Computed values

Formula & Symmetry & Method & Result \\
\hline
BaSrSnGe & Amm2 & r2SCAN meta-GGA & imaginary dielectric function ε$_{2}$ (interband only) at 3 eV 16; imaginary dielectric function ε$_{2}$ (interband only) at 5 eV 5.4 \\
Mo2MnB2 & Immm & r2SCAN meta-GGA & imaginary dielectric function ε$_{2}$ (interband only) at 3 eV 20; imaginary dielectric function ε$_{2}$ (interband only) at 5 eV 13 \\
EuAg & Pnma & r2SCAN meta-GGA & imaginary dielectric function ε$_{2}$ (interband only) at 0.5 eV 60; imaginary dielectric function ε$_{2}$ (interband only) at 0.75 eV 39; imaginary dielectric function ε$_{2}$ (interband only) at 1 eV 32; imaginary dielectric function ε$_{2}$ (interband only) at 1.25 eV 24; imaginary dielectric function ε$_{2}$ (interband only) at 1.5 eV 19; imaginary dielectric function ε$_{2}$ (interband only) at 2 eV 12 \\
GaAlBi2 & R3m & r2SCAN+rVV10 & imaginary dielectric function ε$_{2}$ (interband only) at 3 eV 14; imaginary dielectric function ε$_{2}$ (interband only) at 5 eV 11 \\
ZrCo2B2 & I4/mmm & r2SCAN meta-GGA & imaginary dielectric function ε$_{2}$ (interband only) at 3 eV 8.7; imaginary dielectric function ε$_{2}$ (interband only) at 5 eV 9.5 \\
BaCuAg & I-4m2 & r2SCAN meta-GGA & imaginary dielectric function ε$_{2}$ (interband only) at 0.5 eV 42; imaginary dielectric function ε$_{2}$ (interband only) at 0.75 eV 31; imaginary dielectric function ε$_{2}$ (interband only) at 1 eV 26; imaginary dielectric function ε$_{2}$ (interband only) at 1.25 eV 18; imaginary dielectric function ε$_{2}$ (interband only) at 1.5 eV 23; imaginary dielectric function ε$_{2}$ (interband only) at 2 eV 13 \\
tetragonal Hf$_{2}$TiN$_{3}$ & I4/mmm & r2SCAN meta-GGA & imaginary dielectric function ε$_{2}$ (interband only) at 0.5 eV 6.7; imaginary dielectric function ε$_{2}$ (interband only) at 0.75 eV 3.9; imaginary dielectric function ε$_{2}$ (interband only) at 1 eV 2.8; imaginary dielectric function ε$_{2}$ (interband only) at 1.25 eV 13; imaginary dielectric function ε$_{2}$ (interband only) at 1.5 eV 30; imaginary dielectric function ε$_{2}$ (interband only) at 2 eV 7.3 \\
tetragonal ErTiSi & P4/nmm & r2SCAN meta-GGA & imaginary dielectric function ε$_{2}$ (interband only) at 3 eV 13; imaginary dielectric function ε$_{2}$ (interband only) at 5 eV 6.4 \\